## PtAl (P2₁3, cubic), freestanding 1.22 nm (100) film, 10 atomic planes, top and bottom both Al/Pt-terminated, each 0.92 Å from the next Al/Pt layer inward as cut, ordered overlayer of 4.2 O adatoms per nm² on the upper surface
PBEsol on rescaled r2SCAN geometries results
remark: not checked against measurements
adsorption energy per O atom (against ½ O2, negative if bound, without zero-point energy): -2.74 eV